Within r2SCAN+D3(BJ), a neutral arsenic self-interstitial in triclinic In3GaAs3Sb (space group P1, No. 1) (32-atom supercell, referenced to the pure elements) (remark: doubtful: it includes the strain energy of another functional's geometry) is found to have a formation enthalpy of 1.7 eV.